DFT results

Hg₂CuBS₄ [I4̄, tetragonal], S-on-B antisite defect | r2SCAN with HSE06 band edges | unpaired electrons (charge +1): 0.00 | unpaired electrons (charge 0): 1 | unpaired electrons (charge -1): 0.00